Computed values

| Crystal | Space group | Case | Theory | Defect formation energy [eV] |
|---|---|---|---|---|
| trigonal K₃Nb₂O₉Ti | P-3m1 | neutral vacancy on the niobium sublattice, pure-element reservoirs, 30-atom supercell | GGA-PBEsol | 16.7 |